Bi₆PSbSi₄Zn₄ (space group P1); DFT-PBEsol; ΔH_mix relative to Zn₂Si₂Bi₃Sb (C2) and Zn₂Si₂Bi₃P (C2) 7.225 meV atom⁻¹